[r2SCAN+rVV10] tetragonal I₅In₄Na (I4/m, no. 87): theoretical band gap Eg = 1.77 eV
[HSE06] C4H6DyFO6 (C2/m) (remark: 4f levels left out): theoretical band gap Eg = 6.60 eV
[HSE06] triclinic Br₆GaK (P1, no. 1): theoretical band gap Eg = 3.33 eV
[HSE06] monoclinic Ba₃Ga₂Sb₄ (C2/m, no. 12): theoretical band gap Eg = 0.00 eV